Hf2Zr2SSe7 (P3m1), neutral Se vacancy (site 5 of 7), 48-atom cell by HSE06+D3(BJ) (remark: doubtful: the moment doesn't fit the electron count, so bands are partly filled on this k-mesh) → theoretical widest DOS gap near the Fermi level E_F 0.340 eV, theoretical energy gap between occupied and unoccupied states 0.000 eV, net magnetic moment of the simulation cell (spin only) 1.5 μB, largest local magnetic moment (spin contribution) 0.151 μB
Mg3PdIn (C2/m, no. 12), (110) surface, film thickness 8.3 Å by LDA (remark: doubtful) → electronic density of states near the Fermi level (within about 0.2 eV) 0.348 states/eV per atom
TiGeO4 (Pmmm, no. 47), F replacing O (next to 1 Ge and 2 Ti), substituted fraction x = 1/24 by HSE06 → unit-cell parameter a 2.896 Å, b lattice parameter 6.374 Å, c lattice constant 6.443 Å, average of the 3 shortest interatomic distances from the doping site 2.099 Å, per-atom volume change ΔV/V_0 0.953 %
Mn3Fe4 (R3, no. 146) by HSE12s → electronic density of states near the Fermi level (within about 0.4 eV) 0.410 states/eV per atom, electron spin polarization in an energy window around E_F -46.04 %, largest local magnetic moment (spin contribution) 3.807 μB
LaFeAl4 (Pmma, no. 51), Zn replacing Al (next to 6 Al, 2 Fe and 4 La), substituted fraction x = 1/16 by optPBE-vdW → electronic density of states near the Fermi level (within about 0.4 eV) 0.636 states/eV per atom
Hf3Cu6Ga5 (C2/m, no. 12), neutral vacancy on the Cu sublattice (6-fold site), simulation box of 28 atoms by HSE06 → electronic density of states near the Fermi level (within about 0.4 eV) 0.275 states/eV per atom
PdNi2Sn4 (R-3m, no. 166) by r²SCAN → electronic density of states near the Fermi level (within about 0.4 eV) 0.349 states/eV per atom
Nb6CrGa2 (P31m) by OFR2 → electronic density of states near the Fermi level (within about 0.4 eV) 0.829 states/eV per atom
Mn2GeSe4 (I-42m) by HSE06 (remark: not the ground state) → largest local magnetic moment (spin contribution) 4.505 μB
ScZnIn (P-62m, no. 189) by r²SCAN → theoretical band-gap energy 0.0 eV
L10 NiCu by r²SCAN → electronic density of states near the Fermi level (within about 0.4 eV) 1.422 states/eV per atom
La2Rh4ZnGa3 (P-4m2, no. 115), Al replacing Zn, substituted fraction x = 1/4 by PBEsol → energy of substitution -0.8 eV
HfSTe (P-3m1, no. 164), I replacing Te, substituted fraction x = 1/8 by r²SCAN → electronic density of states near the Fermi level (within about 0.4 eV) 0.313 states/eV per atom
LaSc3Zn4 (P4/mmm), neutral Sc vacancy (site 3 of 3), 32-atom cell, from the pure elements by r²SCAN → defect formation enthalpy ΔH_f 2.3 eV
CoNi5 (P4/mmm, no. 123), (110) surface, film thickness 6.9 Å by LDA → net spin moment 0.8 μB/atom
ordered PbSe0.5Te0.5 (Pmm2, no. 25), S replacing Se, substituted fraction x = 1/8 by HSE06 (remark: doubtful: it includes the strain energy of another functional's geometry) → energy of substitution 0.2 eV